First-principles data

According to HISS, an O vacancy with one H inside, in amorphous InZnO (cation ratio In:Zn = 2:1) (mean over sites) (remark: a learned potential made the glass; not checked against measurements) has a ΔE per H for filling the vacancy from H$_{2}$(g), q = 0 (empty) → +1 (filled), E$_{F}$ = E$_{CBM}$ (negative = favorable) of -0.50 eV and a ΔE per H for filling the vacancy from H$_{2}$(g), q = +2 (empty) → +1 (filled), E$_{F}$ = E$_{CBM}$ (negative = favorable) of -0.31 eV.
At the r²SCAN level, V_O filled by two H in low-density amorphous InGaZnO$_{4}$ (mass density 5.24 g/cm³) (mean over sites) (remark: a learned potential made the glass; not checked against measurements) shows a ΔE per H for filling the vacancy from H$_{2}$(g), q = 0 (empty) → 0 (filled), E$_{F}$ = E$_{CBM}$ (negative = favorable) of 0.03 eV and a ΔE per H for filling the vacancy from H$_{2}$(g), q = +2 (empty) → 0 (filled), E$_{F}$ = E$_{CBM}$ (negative = favorable) of -0.02 eV.
According to HSE06, H_O (one H on an O site) in amorphous In-Ga-Zn oxide with In:Ga:Zn = 2:3:1 (mean over 5 sites with 1 In + 2 Ga around the site) (remark: a learned potential made the glass; not checked against measurements) has a ΔE per H for filling the vacancy from H$_{2}$(g), q = 0 (empty) → +1 (filled), E$_{F}$ = E$_{CBM}$ (negative = favorable) of -0.16 eV and a ΔE per H for filling the vacancy from H$_{2}$(g), q = +2 (empty) → +1 (filled), E$_{F}$ = E$_{CBM}$ (negative = favorable) of -0.54 eV.
At the HSE06 (relaxed in HSE06) level, H_O (one H on an O site) in amorphous In-Ga-Zn oxide with In:Ga:Zn = 4:2:3 (mean over sites) (remark: a learned potential made the glass; not checked against measurements) shows a ΔE per H for filling the vacancy from H$_{2}$(g), q = 0 (empty) → +1 (filled), E$_{F}$ = E$_{CBM}$ (negative = favorable) of -0.37 eV and a ΔE per H for filling the vacancy from H$_{2}$(g), q = +2 (empty) → +1 (filled), E$_{F}$ = E$_{CBM}$ (negative = favorable) of -0.46 eV.
According to r²SCAN, an O vacancy with one H inside, in amorphous InZnO (cation ratio In:Zn = 5:1) (mean over sites) (remark: a learned potential made the glass; not checked against measurements) has a ΔE per H for filling the vacancy from H$_{2}$(g), q = +2 (empty) → +1 (filled), E$_{F}$ = E$_{CBM}$ (negative = favorable) of 0.13 eV and a ΔE per H for filling the vacancy from H$_{2}$(g), q = 0 (empty) → +1 (filled), E$_{F}$ = E$_{CBM}$ (negative = favorable) of -1.01 eV.
According to HSE06, an O vacancy with one H inside, in amorphous GaZnO (cation ratio Ga:Zn = 2:1) (mean over 10 sites with 2 Ga + 1 Zn around the site) (remark: a learned potential made the glass; not checked against measurements) has a ΔE per H for filling the vacancy from H$_{2}$(g), q = +2 (empty) → +1 (filled), E$_{F}$ = E$_{CBM}$ (negative = favorable) of -0.93 eV.
At the HSE06 level, an O vacancy holding one H in amorphous In-Ga-Zn oxide (In:Ga:Zn = 3:1:2) (mean over sites) (remark: a learned potential made the glass; not checked against measurements) shows a ΔE per H for filling the vacancy from H$_{2}$(g), q = 0 (empty) → +1 (filled), E$_{F}$ = E$_{CBM}$ (negative = favorable) of -0.57 eV and a ΔE per H for filling the vacancy from H$_{2}$(g), q = +2 (empty) → +1 (filled), E$_{F}$ = E$_{CBM}$ (negative = favorable) of -0.15 eV.
According to HISS, an O vacancy holding two H in amorphous In-Ga-Zn oxide (In:Ga:Zn = 2:1:3) (mean over sites) (remark: a learned potential made the glass; not checked against measurements) has a ΔE per H for filling the vacancy from H$_{2}$(g), q = 0 (empty) → 0 (filled), E$_{F}$ = E$_{CBM}$ (negative = favorable) of 0.04 eV and a ΔE per H for filling the vacancy from H$_{2}$(g), q = +2 (empty) → 0 (filled), E$_{F}$ = E$_{CBM}$ (negative = favorable) of -0.02 eV.